DFT results

## α-cristobalite SiO2(101) with 4.9 OCH3 per nm², reaction OMe* + MoOCl4 → Cl* + MoOCl3(OMe), 1.63 nm² cell
optB88-vdW//r²SCAN+rVV10 results
remark: r2SCAN+rVV10 missed its lab check on barriers
activation energy Ea referenced to the adsorbed state: 1.33 eV
transition-state energy relative to the separated reactants: 0.56 eV

## bare amorphous Al2O3, reaction Ru(EtCp)2 → Ru(EtCp)* + EtCp* (Ru(EtCp)2 = bis(ethylcyclopentadienyl)ruthenium) at a full inhibitor layer of aniline (bound by aniline → C6H6N* + H*; 2.7 per nm²), less one molecule per cell,, 1.11 nm² cell
r²SCAN+rVV10 results
remark: not checked against measurements; an unconfirmed saddle; crowded by its periodic images; one patch of a glass that a learned potential made
activation energy Ea referenced to the adsorbed state: 4.24 eV

## monoclinic ZrO₂(1̄11), hydroxylated (4.5 bridging OH per nm²), reaction O-H* + MoO2Cl2 → O-MoO2Cl* + HCl at a full inhibitor layer of (dimethylamino)trimethylsilane (bound by SiMe3(NMe2) + H* → SiC3H9* + C2H7N; 3.0 per nm²), lateral cell area 1.33 nm², under 10 Pa of gas
transition-state theory on HSE06-D3(BJ)//r²SCAN+rVV10 results
remark: not checked against measurements; from a constrained structure, not a true saddle; the top may be a constrained point on the way into the layer; with estimated vibrations
log10 of the net rate per site in s⁻¹ at 250 °C, ignoring competing reactions: -8.5
log10 of the net rate per site in s⁻¹ at 400 °C, ignoring competing reactions: -6.9
log10 of the net rate per site in s⁻¹ at 550 °C, ignoring competing reactions: -5.9

## clean CoSi₂(111) whose top three atomic planes are Si, Co and Si, in that order, MoF6 adsorbed, lateral cell area 1.10 nm², under 10 Pa of gas
transition-state theory on r²SCAN+rVV10 results
remark: not checked against measurements; includes a rearrangement of the surface; the adsorbed molecule has a nearly broken bond
log10(θ) at adsorption-desorption equilibrium for the intact molecule, 250 °C, reactions ignored: 0.0

## Si(100)-(2×1), with one NH2 and one H on each dimer, and every NH2 on the same side of the row, reaction Si-H* + Hf(MeCp)2Me(OMe) → Si-Hf(MeCp)2(OMe)* + CH4 (Hf(MeCp)2Me(OMe) = methoxo(methyl)bis(methylcyclopentadienyl)hafnium), 1.18 nm² cell
optB88-vdW//r²SCAN+rVV10 results
remark: r2SCAN+rVV10 missed its lab check on barriers
transition-state energy relative to the separated reactants: 0.60 eV

## amorphous HfO2 with 6.7 OH per nm², (cyclopentadienyl)trimethoxohafnium adsorbed on a full inhibitor layer of butanethiol (bound by BuSH + OH* → C4H9S* + H2O; 3.3 per nm²), 1.19 nm² cell
r²SCAN+rVV10 results
remark: one patch of a glass that a learned potential made
closest approach of the molecule's Hf to any inhibitor H atom: 3.32 Å
vertical position of the precursor's Hf atom relative to the topmost non-hydrogen atom of the unperturbed layer, positive above: 0.8 Å
total Bader charge of the adsorbed molecule: -0.01 e

## pristine (110) surface of NiAl, reaction MoO2Cl2 → MoO2Cl* + Cl* at a full inhibitor layer of aniline (bound by aniline → C6H6N* + ½ H2; 4.3 per nm²), surface cell area 0.92 nm²
optB88-vdW//r²SCAN+rVV10 results
remark: not checked against measurements; other bonds change too; the inhibitors move aside, over an unknown barrier
adsorbed-product state energy with respect to the isolated reactants: -0.02 eV

## Cu (111), bare, reaction [C4H10O3Si]H* + Ru(EtCp)2 → [C4H10O3Si]Ru(EtCp)* + EtCpH (Ru(EtCp)2 = bis(ethylcyclopentadienyl)ruthenium) at a full inhibitor layer of butyltrihydroxysilane (bound by Si(nBu)(OH)3 → SiC4H11O3* + ½ H2; 5.4 per nm²), less one molecule per cell,, lateral cell area 1.48 nm², under 10 Pa of gas
transition-state theory on r²SCAN+rVV10 results
remark: not checked against measurements; from a constrained structure, not a true saddle; the final products' energy is unknown; the reference layer relaxed to a lower form; with estimated vibrations
log10 of the net rate per site in s⁻¹ at 150 °C, ignoring competing reactions: -49.0
log10 of the net rate per site in s⁻¹ at 250 °C, ignoring competing reactions: -39.8
log10 of the net rate per site in s⁻¹ at 350 °C, ignoring competing reactions: -33.4

## W (110), bare, reaction WF6 → WF5* + F* at a full inhibitor layer of acetic acid (bound by AcOH → C2H3O2* + ½ H2; 7.4 per nm²), lateral cell area 1.48 nm², under 10 Pa of gas
transition-state theory on optB88-vdW//r²SCAN+rVV10 results
remark: not checked against measurements; from a constrained structure, not a true saddle; the inhibitors move aside, over an unknown barrier; the top may be a constrained point on the way into the layer; with estimated vibrations
log10 of the rate constant of the reverse reaction in s⁻¹ at 400 °C: -2.5

## GaN(0001) with 0.75 ML OH + 0.25 ML H₂O on the surface Ga atoms, inhibitor layer of aniline (bound by aniline + OH* → C6H6N* + H2O), surface cell area 1.05 nm²
ωB97M-V//r²SCAN+rVV10 results
remark: r2SCAN+rVV10 missed its lab check on layers' densities and losses; sensitive to the site; some protons have moved; the slab has a lower form; this layer may not form
reaction energy per added molecule from 0 to 1 per nm²: -0.04 eV

## pristine (100) surface of TiN, reaction [C2H5S]* + Mo(CO)6 → [C2H5S]Mo(CO)5* + CO at a full inhibitor layer of ethanethiol (bound by EtSH → C2H5S* + ½ H2; 5.0 per nm²), less one molecule per cell,, surface cell area 1.78 nm²
r²SCAN+rVV10 results
transition-state Mo–S distance (reacting atoms): 3.21 Å
transition-state Mo–C distance (reacting atoms): 2.86 Å

## amorphous Ta₂O₅ with 4.7×10¹⁴ OH/cm², reaction Ru(PhEt)(Et-chd) → RuC8H12* + C8H10* (and then C8H10 leaves to the gas; Ru(PhEt)(Et-chd) = (1-ethyl-1,4-cyclohexadiene)(ethylbenzene)ruthenium), surface cell area 1.27 nm²
optB88-vdW//r²SCAN+rVV10 results
remark: not checked against measurements; one patch of a glass that a learned potential made; the slab has a lower form
reaction energy with the products still adsorbed and the surface annealed, referenced to the separated reactants: -0.69 eV
annealed-surface reaction energy, separated reactants to separated products: 0.16 eV
by-product desorption energy: 0.85 eV

## Ru (0001), bare, bis(cyclopentadienyl)dimethylhafnium adsorbed on a full inhibitor layer of aniline (bound by aniline → C6H6N* + ½ H2; 1.9 per nm²), less one molecule per cell,, lateral cell area 1.57 nm², under 10 Pa of gas
transition-state theory on r²SCAN+rVV10 results
remark: not checked against measurements; with estimated vibrations
log10(θ) at adsorption-desorption equilibrium for the intact molecule, 250 °C, reactions ignored: 0.0

## hydroxylated hexagonal La₂O₃(0001) (10.0 OH/nm²), reaction [C4H9S]* + Hf(NMe2)4 → NMe2* + [C4H9S]Hf(NMe2)3 (Hf(NMe2)4 = tetrakis(dimethylamido)hafnium) at a full inhibitor layer of butanethiol (bound by BuSH + OH* → C4H9S* + H2O; 5.8 per nm²), less one molecule per cell,, lateral cell area 1.20 nm², under 10 Pa of gas
transition-state theory on HSE06-D3(BJ)//r²SCAN+rVV10 results
remark: not checked against measurements; from a constrained structure, not a true saddle; other bonds change too; the final products' energy is unknown; the slab has a lower form; the surface has many forms, and lower ones may exist; with estimated vibrations
log10 of the net rate per site in s⁻¹ at 150 °C, ignoring competing reactions: -50.1
log10 of the net rate per site in s⁻¹ at 250 °C, ignoring competing reactions: -42.0
log10 of the net rate per site in s⁻¹ at 350 °C, ignoring competing reactions: -36.6

## AlN(0001) with 0.75 ML NH₂ + 0.25 ML NH₃ on the surface Al atoms, reaction Mo(PhEt)2 → Mo(PhEt)* + PhEt (Mo(PhEt)2 = bis(ethylbenzene)molybdenum), surface cell area 1.00 nm²
r²SCAN+rVV10 results
remark: this method missed its lab check on barriers; a higher saddle may lie on the way; a lower path may exist; a structure isn't fully relaxed; an unconfirmed saddle; the polar slab has an unscreened field
transition-state energy relative to the separated reactants: 1.11 eV

## Ir (111), bare, HfCl4 adsorbed on a full inhibitor layer of butanethiol (bound by BuSH → C4H9S* + ½ H2; 5.7 per nm²), less one molecule per cell,, lateral cell area 1.59 nm², under 10 Pa of gas
transition-state theory on optB88-vdW//r²SCAN+rVV10 results
remark: not checked against measurements; with estimated vibrations
log10(θ) at adsorption-desorption equilibrium for the intact molecule, 250 °C, reactions ignored: -5.9

## Mo (110), bare, MoCl5 adsorbed on a full inhibitor layer of 1-hexene (bound by BuCHCH2 → BuCHCH2*; 3.3 per nm²), surface cell area 1.54 nm²
transition-state theory on r²SCAN+rVV10 results
remark: not checked against measurements; the adsorbed precursor has a lower state, perhaps behind a barrier; with estimated vibrations
log10 of the frequency factor for molecular desorption in s⁻¹ at 400 °C: 18.1

## bare C54-TiSi₂(001) vs. a-SiO₂ (4.1 OH/nm²), initial uptake of (2,4-dimethylpentadienyl)(ethylcyclopentadienyl)ruthenium with no inhibitor, precursor gas at 10 Pa
transition-state theory on optB88-vdW//r²SCAN+rVV10 (no better than guessing on published processes) results
remark: r2SCAN+rVV10 missed its lab check on sticking probabilities; first steps on ideal surfaces, not a film's selectivity; one patch of a glass that a learned potential made; the limits are for a further step that takes 1 s or no time; the slab has a lower form; this approach missed its lab check on selectivity; uptake on SiO2 is rough; uptake on TiSi2(001) may be too high
lower bound on log₁₀(r_TiSi₂(001)/r_SiO₂) at 150 °C: 0.0
upper limit of log10 of the uptake rate on TiSi₂(001) over that on SiO₂ at 150 °C: 4.3

## (0001)-oriented wurtzite ZnO with a hydroxyl-terminated surface carrying 5.6 bridged OH groups/nm², tricarbonyl(2,3-dimethylbutadiene)ruthenium adsorbed, surface cell area 1.08 nm²
transition-state theory on rev-vdW-DF2//r²SCAN+rVV10 results
remark: not checked against measurements; a lower, reacted state exists; the polar slab has an unscreened field
log10 k_des (k_des in s⁻¹) for desorption of the intact molecule at 150 °C: 11.9